{"formula": "amorphous InGaZnO4 of low density (5.53 g/cm³)", "case": "O atom (neighbours Ga at 1.85 Å (which has 3 O), Zn at 1.94 Å (4 O), In at 2.12 Å (6 O); 2.89 Å from the defect) at an O vacancy (charge 0; the missing O was bonded to 1 In, 1 Ga and 1 Zn; nearest metals Ga at 1.6 Å, In at 1.8 Å, Zn at 1.9 Å, Zn at 3.1 Å and Zn at 3.1 Å)", "xc": "r²SCAN", "remark": "not checked against measurements; a learned potential made the glass; includes a lasting rearrangement of the glass; with the core hole its sign may differ", "O 1s XPS binding energy shift (initial-state approximation) referenced to the mean of all O sites in the defect-free film [eV]": -0.36, "change in the atom's initial-state O 1s binding energy on introducing the defect [eV]": -0.75}
{"formula": "zincite (ZnO)", "case": "N_i defect, ground-state configuration in each charge state", "xc": "r²SCAN", "remark": "not checked against measurements", "lowest principal elastic dipole moment at charge 0 (positive sign: defect expands the lattice) [eV]": 9.6, "middle principal value of the elastic dipole tensor Pij at q = 0 (positive = expands the crystal) [eV]": 9.9, "highest principal component of the elastic dipole tensor, P_max (charge state 0, positive for expansion of the host) [eV]": 12.7}
{"formula": "pyridine adsorbed on TiN(111), with a full layer of O in the places of the next N", "case": "1.08 intact molecules per nm²", "xc": "r2SCAN+rVV10", "remark": "an idealized termination; a bond of the surface opens", "net charge of the adsorbed species by Bader partitioning [e]": 0.10, "Δφ upon adsorption [eV]": -2.84}
{"formula": "interface-adjacent O vacancy in the Al2O3/In0.5Ga0.5As(001) heterostructure with a cation-terminated In0.5Ga0.5As surface", "case": "0.1 Å into the In0.5Ga0.5As from interface 1, the upper cation-terminated (001) face of In0.5Ga0.5As against Al2O3, total charge 0, reaction: the O vacancy + H2 → 2 H on its cations", "xc": "r2SCAN + transition-state theory with a kT/h prefactor", "remark": "one path at one site in one model; an end point may not be fully relaxed; the path dips below its end; not checked against measurements", "log10 of the ZPE-corrected reverse rate constant in s⁻¹ at 125 °C": 3.4, "log10 of the ZPE-corrected reverse rate constant in s⁻¹ at 400 °C": 7.5}
{"formula": "amorphous mixed oxide of indium, gallium and zinc in the atomic proportions 3:1:1", "case": "O atom (bonded to 2 In and 1 Zn; to 2 In, 1 Ga and 1 Zn without the defect; 2.18 Å from the defect) at an O vacancy holding one H (charge +1; as H on metal; the missing O was bonded to 2 In, 1 Ga and 1 Zn; nearest metals Ga at 1.9 Å, In at 2.4 Å, In at 2.5 Å, Zn at 2.6 Å and In at 3.4 Å)", "xc": "HSE06 on r2SCAN geometries", "remark": "such values missed their lab check; a learned potential made the glass", "¹⁷O quadrupole coupling constant (C_Q) [MHz]": 4.43}
{"formula": "amorphous In-Ga-Zn oxide (In:Ga:Zn = 2:1:2)", "case": "Ga atom (bonded to 4 O; to 5 O without the defect; 1.97 Å from the defect) at an O vacancy (charge +2; the missing O was bonded to 2 In, 1 Ga and 1 Zn; nearest metals Zn at 1.9 Å, Ga at 2.0 Å, In at 2.4 Å, In at 2.6 Å and Ga at 3.3 Å)", "xc": "r²SCAN", "remark": "not checked against measurements; a learned potential made the glass; without the cell's charged background, about 0.2 eV higher per unit of positive charge; with the core hole its sign may differ", "Ga 1s XPS binding energy shift (initial-state approximation) referenced to the mean of all Ga sites in the defect-free film [eV]": 0.17, "change in the atom's initial-state Ga 1s binding energy on introducing the defect [eV]": 0.51}
{"formula": "SiH adlayer on the Si-terminated (10-11) surface of hexagonal MoSi2", "case": "surface cell area 1.07 nm²", "xc": "rev-vdW-DF2", "remark": "not checked against measurements", "E_f per adsorbate at 0.9 nm⁻² (average, referenced to SiH4(g) and H2(g)) [eV]": -0.89, "E_f per adsorbate at 3.7 nm⁻² (average, referenced to SiH4(g) and H2(g)) [eV]": -0.79, "E_f per adsorbate at 5.6 nm⁻² (average, referenced to SiH4(g) and H2(g)) [eV]": -0.62, "E_f per adsorbate at 7.5 nm⁻² (average, referenced to SiH4(g) and H2(g)) [eV]": -0.54, "E_f per adsorbate at 9.4 nm⁻² (average, referenced to SiH4(g) and H2(g)) [eV]": -0.43, "E_f per adsorbate at 11.2 nm⁻² (average, referenced to SiH4(g) and H2(g)) [eV]": -0.34}
{"formula": "amorphous SiO2 with 4.1×10¹⁴ OH/cm²", "case": "reaction C2H2N3* + H2 → triazole + H* at a full inhibitor layer of 1,2,4-triazole (bound by triazole + OH* → C2H2N3* + H2O; 3.4 per nm²), surface cell area 1.45 nm², p = 10 Pa", "xc": "transition-state theory on ωB97M-V//r2SCAN+rVV10", "remark": "r2SCAN+rVV10 missed its lab check on layers' densities and losses; one patch of a glass that a learned potential made; the loss may only thin the layer; the slab has a lower form", "log₁₀ of the net reaction rate per surface site (s⁻¹) at 150 °C, side reactions ignored": -15.9, "log₁₀ of the net reaction rate per surface site (s⁻¹) at 250 °C, side reactions ignored": -12.4, "log₁₀ of the net reaction rate per surface site (s⁻¹) at 350 °C, side reactions ignored": -10.0, "log₁₀ of the net reaction rate per surface site (s⁻¹) at 450 °C, side reactions ignored": -8.3}
{"formula": "hexagonal ReB2", "sg": "P6_3/mmc", "xc": "GGA-PBEsol", "remark": "not checked against measurements", "ballistic conductance per unit area across the (0001) plane [×10¹⁵ S/m²]": 0.919, "ballistic conductance per unit area across the (10-10) plane [×10¹⁵ S/m²]": 0.478, "ballistic conductance per unit area across the (11-20) plane [×10¹⁵ S/m²]": 0.470, "ballistic conductance per unit area across the (10-11) plane [×10¹⁵ S/m²]": 0.589, "ballistic conductance per area, mean over all planes [×10¹⁵ S/m²]": 0.695}
{"formula": "monoclinic Ga2O3", "case": "O vacancy, O site (CN = 3, shared by two Ga tetrahedra), charge-neutral, 1x10^20 defects per cm³, mean over crystal directions", "xc": "r2SCAN + T-matrix and Boltzmann transport", "remark": "this method missed its lab check; probably a little high, from the phonon mesh; a lower structure may have been missed; this charge state may not be the stable one", "κL reduction at 300 K [%]": 11, "thermal resistivity increment ΔW (300 K) [m K/kW]": 6.5}
{"formula": "layer of Br adatoms on the (321) surface of Mo", "case": "surface cell area 1.11 nm²", "xc": "r2SCAN+rVV10//rev-vdW-DF2", "ΔEf per adsorbate at 8.1 nm^-2 vs. Br2(g), mean [eV]": -2.87, "ΔEf per adsorbate at 9.0 nm^-2 vs. Br2(g), mean [eV]": -2.69, "ΔEf per adsorbate at 10.8 nm^-2 vs. Br2(g), mean [eV]": -2.42}
{"formula": "bare W(110)", "case": "reaction [C2H5O]* + HfCl4 → Cl* + [C2H5O]HfCl3 at a full inhibitor layer of ethanol (bound by EtOH → C2H5O* + ½ H2; 6.7 per nm²), 1.48 nm² cell", "xc": "rev-vdW-DF2//r2SCAN+rVV10", "remark": "not checked against measurements; the separated products may be too high", "reaction energy from the separated reactants to the separated products [eV]": -0.59}
{"formula": "wurtzite Al0.67Sc0.33N:Ge with 6.25% cation-site substitution and 2.08% of cation sites vacant for charge compensation", "case": "fully relaxed, one Al28Sc16Ge3N48 SQS, uniform switching through the layered hexagonal (P6_3/mmc) structure", "xc": "r²SCAN", "remark": "not checked against measurements", "polarisation switching barrier [meV per formula unit]": 112.2, "E_reversed − E_initial (dopants fixed in place) [meV per formula unit]": -1.3, "c-axis spontaneous polarization, half the polarization change on switching [μC cm⁻²]": 109.4}
{"formula": "Al(C2H5)2* + TiBr4* -> Al(C2H5)2Br* + TiBr3* on γ-TiAl(110) with Al termination", "xc": "rev-vdW-DF2", "remark": "the program warned about an electronic state; a reactant or product has no intact minimum", "transition-state Ti–Br bond length for the bond being broken [Å]": 3.98, "Al-Br separation at the saddle point for the nascent bond [Å]": 3.17, "TS imaginary mode frequency with a frozen slab (absolute value) [cm⁻¹]": 21, "net atomic Bader charges summed over the adsorbate in the transition state [e]": -2.15}
{"formula": "reaction Ru(dmbd)(CO)3(g) + 17 O3(g) → Ru(s) + 6 CO2(g) + 3 CO(g) + 17 O2(g) + 5 H2O(g)", "case": "dmbd: 2,3-dimethylbutadiene", "xc": "optB88-vdW//rev-vdW-DF2", "remark": "this method missed its lab check, putting depositions too far uphill", "E_elec(products) − E_elec(reactants) [eV]": -55.47, "Gibbs free energy change at 200 °C for gaseous reactants and products each at 1 bar [eV]": -64.30, "Gibbs free energy change at 300 °C for gaseous reactants and products each at 1 bar [eV]": -66.16, "Gibbs free energy change at 400 °C for gaseous reactants and products each at 1 bar [eV]": -67.98}
{"formula": "elementary step Al(CH3)3Cl* → Al(CH3)2Cl* + CH3* on Al3Sc(111) with mixed Al/Sc termination", "xc": "harmonic transition-state theory on rev-vdW-DF2", "remark": "this method missed its lab check on barriers; an adsorbate has partly split", "log10 k_fwd (s⁻¹) at 200 °C": 6.7, "log10 k_fwd (s⁻¹) at 300 °C": 7.6, "log10 k_fwd (s⁻¹) at 400 °C": 8.2}
{"formula": "amorphous HfO2 with 6.7 OH per nm²", "case": "reaction Hf(NEtMe)4 → HfC12H32N4(H)* (in which the surface's O-H bond parts, with what it took from the surface in brackets; Hf(NEtMe)4 = tetrakis(ethylmethylamido)hafnium) at a full inhibitor layer of butylphosphonic acid (bound by BuPO3H2 + OH* → PC4H10O3* + H2O; 3.3 per nm²), less one molecule per cell,, 1.19 nm² cell", "xc": "optB88-vdW//r2SCAN+rVV10", "remark": "not checked against measurements; from a constrained structure, not a true saddle; one patch of a glass that a learned potential made", "TS energy relative to separated reactants [eV]": -1.73, "transition-state energy difference between the inhibited and uninhibited surfaces (inhibited − uninhibited, each at its best site) [eV]": 0.00}
{"formula": "cubic SiC (3C, F-43m) doped with 7.6×10²⁰ cm⁻³ As (1.56% of the Si sites)", "case": "periodic dopants in charge state q = 0, undoped lattice parameters from r2SCAN", "xc": "r²SCAN", "remark": "the same calculation in HSE06 missed its lab check", "relative change in optical effective mass due to spin-orbit coupling for the undoped host with rigid bands at the same electron density [%]": 0.0}
{"formula": "beta-Si3N4", "sg": "P63/m", "case": "Pt on Si's site, charge -1, spin 1/2, about C1 symmetry, nucleus: Pt with 4 N at 1.97 to 2.12 Å, part of the defect and with the most spin", "xc": "HSE06", "remark": "transition-metal guests' couplings missed their lab check; the orbital term is left out, and may be large", "axial component (A∥ − A_iso)/2 of the ¹⁹⁵Pt hyperfine tensor [MHz]": 304}
{"formula": "[Cr(OH)(H2O)4]⁺ cation in water", "case": "square pyramidal, quintet", "xc": "ωB97M-V/SMD//B3LYP-D4 with 12 explicit outer waters", "average combined charge of the outer solvating waters in the intrinsic atomic orbital scheme [e]": 0.29}
{"formula": "the gas-phase reaction Ge(OtBu)4 + NH3 → Ge(NH2)(OtBu)3 + tBuOH", "xc": "PBE0-D3(BJ)", "remark": "not checked against measurements; the barrier from the reactants' complex may be much higher", "ΔH‡ (298 K), one step, relative to separated reactants [kJ/mol]": 100.2, "activation entropy ΔS‡ at 298 K and 1 bar, elementary step, referenced to the isolated reactants [J/(mol K)]": -156}
{"formula": "free-standing ZrO2 slab (parent phase: polar orthorhombic Pca21, orientation: (001), cation layers: 6)", "case": "polar axis c, 1×2 cell, with 2 × (OH⁻ added on the positive face and H⁺ added on the negative face), doped with 1 Al for Zr and 1 interstitial H per 53 Å² cell, dopants in the outermost cation layer at the polarization's positive face", "xc": "r2SCAN+rVV10", "remark": "not checked against measurements", "E_sol (from α-Al2O3 and H2O, releasing m-ZrO2) [eV per Al]": -0.875}
{"formula": "coherently strained Al0.5Ga0.5N on GaN(0001)", "case": "N atom (bonded to 2 Al at 1.91 Å and 2 Ga at 1.97 Å; 1.0 Å into the Al0.5Ga0.5N from the interface at the Ga face (0001) of GaN) in a stack", "xc": "HSE06", "remark": "one small model of the interface; the alloy is an ordered stand-in", "ground-state intrinsic atomic orbital (IAO) charge on the nitrogen atom [e]": -0.96}
{"formula": "BAs", "sg": "F-43m", "case": "shear displacement of 1/2[1-10] across the (111) slip plane, shuffle set", "xc": "LDA on r2SCAN geometries", "remark": "not checked against measurements", "unstable stacking-fault energy, relaxed only along the normal [mJ/m²]": 3037}